DFT results

At the HSE06 level, a silicon vacancy (V_Si) in β-silicon nitride (charge 0, spin 1, about Cs symmetry, nucleus: N with 2 Si at 1.70 to 1.71 Å, with the most spin, mean of 2 alike) shows a principal ¹⁴N hyperfine value (smallest in size) of -6.62 MHz, a principal ¹⁴N hyperfine value (middle in size) of -7.34 MHz, a principal ¹⁴N hyperfine value (largest in size) of 48.8 MHz and a core-polarization part of the isotropic ¹⁴N hyperfine coupling of -18.4 MHz.

According to HSE06, the nitrogen-nitrogen pair (N_i–N_i) in wurtzite gallium nitride (P6_3mc) (charge +1, spin 1/2, about C1 symmetry, nucleus: N with 1 N at 1.39 Å and 3 Ga at 1.95 to 2.05 Å, 1.39 Å from the atom with the most spin) has a principal ¹⁴N hyperfine value (smallest in size) of 1.99 MHz, a principal ¹⁴N hyperfine value (middle in size) of 2.20 MHz, a principal ¹⁴N hyperfine value (largest in size) of 11.4 MHz and a core-polarization part of the isotropic ¹⁴N hyperfine coupling of -2.25 MHz.